Computed values

Within r2SCAN, a (10-10) slab of HfAu<sub>2</sub>Al (P6<sub>3</sub>/mmc, hexagonal) (t<sub>film</sub> = 3.8 Å) is found to have a work function Φ of 4.10 eV.
La3ZnAl3Si2 (P-62m) was studied in PBEsol (remark: without LO-TO splitting), where its top zone-centre optical mode equals 275 cm-1.
Within r2SCAN, Zr<sub>5</sub>Pt<sub>3</sub> (P6<sub>3</sub>/mcm, hexagonal) is found to have a DOS within ~0.4 eV of E<sub>F</sub> of 0.941 states/eV per atom.
Within LDA, a Fe<sub>Cu</sub> center in PdCu<sub>4</sub>In (F-43m, cubic) (site fraction 1/16) is found to have a DOS within ~0.4 eV of E<sub>F</sub> of 0.478 states/eV per atom, an electron spin polarization in an energy window around E<sub>F</sub> of -23.85 %, a total magnetic moment per cell of 3.096 μB and a largest atomic spin magnetic moment of 2.603 μB.
Ti<sub>3</sub>NbAl<sub>8</sub> (Cm, monoclinic) was studied in PBEsol, where its DOS within ~0.4 eV of E<sub>F</sub> equals 0.449 states/eV per atom and its mixing enthalpy with respect to Cmmm TiAl<sub>2</sub> and Cmmm NbAl<sub>2</sub> equals -6.010 meV per atom.
A (11-20) slab of BaPtGa<sub>2</sub> (R-3m, rhombohedral) (t<sub>film</sub> = 8.6 Å) was studied in r2SCAN+SOC, where its computed bandgap energy equals 0.00 eV.
A (311) slab of L12 TaCo<sub>3</sub> (t<sub>film</sub> = 4.3 Å) was studied in EAM (force field), where its surface energy σ equals 2.22 J/m2.
Ba<sub>2</sub>TaNbO<sub>6</sub> (Fm-3m, cubic) was studied in PBEsol, where its computed bandgap energy equals 0.00 eV.
Within PBEsol, a (11-20) slab of LaRuCo<sub>2</sub> (R3m, rhombohedral) (t<sub>film</sub> = 4.1 Å) is found to have a surface energy σ of 1.91 J/m2.
Ni<sub>3</sub>Sn<sub>4</sub> (R-3m, rhombohedral) was studied in PBEsol, where its DOS within ~0.4 eV of E<sub>F</sub> equals 0.407 states/eV per atom.
Within r2SCAN+D3(BJ)-ATM, a (010) slab of YbPtGe (Pnma, orthorhombic) (t<sub>film</sub> = 6.5 Å) is found to have a surface energy σ of 1.57 J/m2.
Within PBEsol, SrPbSe2 (P4/mmm) (remark: without LO-TO splitting) is found to have a top zone-centre optical mode of 156 cm-1.
A (11-20) slab of CsYbS<sub>2</sub> (R-3m, rhombohedral) (t<sub>film</sub> = 5.9 Å) was studied in HSE12s (remark: 4f levels left out), where its computed direct band gap equals 2.744 eV.
MoRhP (Pnma, orthorhombic) was studied in HSE06, where its DOS within ~0.4 eV of E<sub>F</sub> equals 0.254 states/eV per atom.
Cs<sub>2</sub>AgF<sub>5</sub> (P4/mmm, tetragonal) was studied in r2SCAN (remark: doubtful: a missing or small moment may come from starting with too little spin, or none), where its a-axis lattice constant equals 6.133 angstrom and its c equals 4.751 angstrom.
Within r2SCAN, Fe<sub>4</sub>Co<sub>8</sub>In<sub>3</sub>Ga (Pm-3m, cubic) is found to have a magnetic moment of 1.36 μ_B/atom.
An Al<sub>Zn</sub> center (site 2 of 2) in Pd<sub>12</sub>Zn<sub>3</sub>Bi (P4/mmm, tetragonal) (site fraction 1/6) was studied in PBEsol, where its DOS within ~0.4 eV of E<sub>F</sub> equals 0.760 states/eV per atom.
A (11-20) slab of Ba<sub>2</sub>MgAu (R3m, rhombohedral) (t<sub>film</sub> = 14.2 Å) was studied in HISS (remark: doubtful: it includes the strain energy of another functional's geometry), where its surface energy σ equals 0.43 J/m2.
Within rVV10, NbIr<sub>8</sub> (I4/mmm, tetragonal) is found to have a DOS within ~0.4 eV of E<sub>F</sub> of 0.917 states/eV per atom.
Within SevenNet-l3i5 (machine-learned potential), the (110) surface of MnFe4PtNi4 (P4mm) (7.2 Å film) is found to have a surface energy σ of 2.02 J/m2.
Within HSE06, CdHgZn<sub>3</sub>Te<sub>5</sub> (R3m, rhombohedral) is found to have a computed direct band gap of 1.158 eV.
A Cd<sub>Zn</sub> center in Ca<sub>2</sub>ZnGa<sub>4</sub>Al<sub>3</sub> (P-4m2, tetragonal) (site fraction 1/4) was studied in WC, where its DOS within ~0.4 eV of E<sub>F</sub> equals 0.223 states/eV per atom.
ordered Hf<sub>0.5</sub>Ti<sub>0.5</sub>C (Pmmn, orthorhombic) was studied in PET-OMAD-S (machine-learned potential), where its K<sub>0</sub> equals 244 GPa.
Ba<sub>3</sub>SrTaNbO<sub>9</sub> (P3m1, trigonal) was studied in HSE06 (remark: doubtful: it includes the strain energy of another functional's geometry), where its mixing enthalpy with respect to P-3m1 Ba<sub>3</sub>SrTa<sub>2</sub>O<sub>9</sub> and P-3m1 Ba<sub>3</sub>SrNb<sub>2</sub>O<sub>9</sub> equals 0.013 meV per atom.
A neutral V<sub>Al</sub> center (5-fold site) in Sr<sub>2</sub>ZnGa<sub>4</sub>Al<sub>3</sub> (P-4m2, tetragonal) (relative to the pure elements, supercell of 30 atoms) was studied in r2SCAN+rVV10, where its formation enthalpy equals 1.03 eV.
Within MS0, Ti<sub>4</sub>MnRh<sub>3</sub> (P4/mmm, tetragonal) is found to have a computed bandgap energy of 0.00 eV.
An Ir<sub>Ge</sub> center in scheelite-type HfGeO<sub>4</sub> (with 25% iridium) was studied in r2SCAN (remark: doubtful), where its computed max. energy gap near E<sub>F</sub> equals 1.355 eV.
In3Al3NP5 (P3m1) was studied in HSE06, where its computed max. energy gap near E<sub>F</sub> equals 0.362 eV and its computed energy separation between the highest filled and lowest empty states equals 0.362 eV.
A neutral V<sub>S</sub> center (site 1 of 2) in Hf<sub>4</sub>S<sub>2</sub>Se<sub>5</sub>Te (P3m1, trigonal) (relative to the pure elements, supercell of 48 atoms) was studied in MACE-MPA-0 (machine-learned potential) (remark: doubtful: it includes the strain energy of another functional's geometry), where its formation enthalpy equals 3.53 eV.
Within PBEsol, a neutral V<sub>Sb</sub> center in Zr<sub>5</sub>Sb<sub>3</sub>Se (P6<sub>3</sub>/mcm, hexagonal) (relative to the pure elements, supercell of 36 atoms) is found to have a formation enthalpy of 3.30 eV.
Within r2SCAN, a (010) slab of SrVO<sub>3</sub> (P2<sub>1</sub>/m, monoclinic) (t<sub>film</sub> = 5.9 Å) is found to have a valence band maximum below the vacuum level of 3.35 eV.
A (010) slab of MnZnF<sub>4</sub> (P2<sub>1</sub>/c, monoclinic) (t<sub>film</sub> = 7.2 Å) was studied in PBEsol (remark: not the ground state), where its CBM depth below vacuum equals 4.34 eV.